When a W atom occupying a Zr lattice site in monoclinic ZrO2 (space group No. 14) (charge +2, atom: Zr with 7 O at 2.04 to 2.22 Å, 4.0 Å from the defect) is calculated with DFT (r2SCAN), the Zr Bader charge q (ground state) is 2.68 e and the defect-induced change in the Bader charge on zirconium is 0.02 e.